Simulation summary

H2KO4P in P2_1, #4 by r²SCAN → me* (DOS) 0.52 m0, CB effective density of states at 300 K 9.5e+18 per cm³, splitting between the lowest and second-lowest conduction bands 0.60 eV, hole DOS mass mdh 17 m0, valence-band effective DOS at 300 K 1.7e+21 per cm³, energy separation between the two highest valence bands 0.00 eV
LiBaScS3 in Cmcm by r²SCAN → hull distance 3 meV/atom, cohesive energy 4.91 eV/atom, ρ 3.63 g/cm³
H8N8NaO12Rh in Fm-3, #202 by r²SCAN → ρ 2.51 g/cm³
NaMgIrO4 (sodium magnesium iridium oxide) in Imma, #74 by HSE06 → theoretical band gap 2.03 eV
HfMn4Ni15 in P4/mmm by r²SCAN → atomic volume 11.5 Å³ per atom
La2Pt3ZnGe4 in P-4m2 by r²SCAN → average imaginary part of the interband relative permittivity (800–2500 nm) 25
Sr3Ag2Sn2 in Pbcm by r²SCAN → g(EF) 0.047 per eV per atom
La2Rh4AuAs3 (lanthanum rhodium gold arsenide) in P-4m2, #115 by r²SCAN → n(La 5d) per atom summed over filled states 2.1, La 5d-band center vs. EF (occupied states) -2.88 eV, n(La 4f) per atom summed over filled states 0.2, La 4f-band center vs. EF (occupied states) -1.95 eV, n(Rh 4d) per atom summed over filled states 8.3, Rh 4d-band center vs. EF (occupied states) -2.75 eV